* Y4Zn3Al [R-3m]: MACE-MPA-0 (machine-learned potential) shear modulus (Hill average) 33.72 GPa, Young's modulus (Hill average) 84.91 GPa, elastic constant C11 112.4 GPa, elastic constant C12 37.62 GPa, elastic constant C13 27.78 GPa, elastic constant C33 117.9 GPa
* Ga3Al2N2P3 [Cm], (010) surface, 5.3 Å film: PET-OMAD-S (machine-learned potential) surface energy 1.03 J/m²
* MoZnInF6 [P312], (11-20) facet, 8.2 Å thick: GGA-PBEsol electron affinity 3.68 eV
* TiNbRu2 [P4/mmm], neutral Ti antisite on the Nb site, simulation box of 32 atoms: HSE density of states within about 0.4 eV of the Fermi level 0.501 states/eV per atom